Task: estimate the RPBE ΔSCF on r²SCAN+rVV10 geometries result for a surface Mo atom (bonded to O and 10 Mo, and to F of the adsorbate; 1.1 Å below the adsorbate-free surface's top heavy atom) beside intact adsorbed HfF4 on Mo(110) with half a monolayer of O adsorbed at three-fold hollows in a (2×1) pattern (θ = 0.89 nm⁻²) (remark: its lab check passed, but had no case like this).
Answer: binding energy of the Mo 3d5/2 photoemission line (zero at the Fermi level, calibrated using one measured line) 228.09 eV and XPS chemical shift of Mo 3d5/2 from the substrate component 0.19 eV